Calculated properties

Q: What does v2-sregTM give for ZnGePAs (R3m, rhombohedral)?
A: The theoretical band gap E_g is 0.0 eV.

Task: estimate the GW (G₀W₀@PBEsol) result for SnGeTiO6 (P312, trigonal).
Answer: theoretical band gap E_g 4.1 eV